DFT results

compound  symmetry  system  method  remark  result
BaO7P2Pd  C2/c  -  r²SCAN+rVV10  -  bulk modulus 36 GPa
Mg2W3O8  R3m  -  r²SCAN+U  -  net moment 0.00 μB per atom
Ag3Au3Ge10P12  C2  -  strained cells' stresses (r²SCAN+rVV10)  -  longitudinal modulus, as AMSET was given it 140 GPa
Cd2Ge2AsP3  C2  (201) surface  r²SCAN  -  surface energy 0.70 J/m²
Dy9H11S8  R-3m  -  r²SCAN+rVV10  -  density 7.15 g/cm³; energy above competing phases 56 meV/atom
MgAl2O4 spinel  Fd-3m  -  r²SCAN  -  net moment 0.00 μB per atom
AlBi2Cs3  C2/m  temperature: 300  Boltzmann equation in the hybrid HSE06  relaxed again to an a axis 13% longer than its try's  mean lattice thermal conductivity at 300 K by the Boltzmann equation in HSE06 0.19 W/(m K); lattice thermal conductivity in its worst direction at 300 K by the Boltzmann equation in HSE06 0.13 W/(m K); ratio of the best direction's lattice thermal conductivity to the worst's at 300 K by the Boltzmann equation in HSE06 1.79; mean width of the phonons, as a share of their frequency, at 300 K by the Boltzmann equation in HSE06 6.11 %; share of the lattice thermal conductivity that is tunnelling between modes at 300 K by the Boltzmann equation in HSE06 31.60 %
Mg3NiO4  Pm-3m  temperature: 300  Boltzmann equation in PET-OMat, on a structure that the potential relaxed and DFT didn't  without scattering by spins  lattice thermal conductivity along b at 300 K by the Boltzmann equation in a learned potential 26.32 W/(m K); lattice thermal conductivity along c at 300 K by the Boltzmann equation in a learned potential 26.32 W/(m K)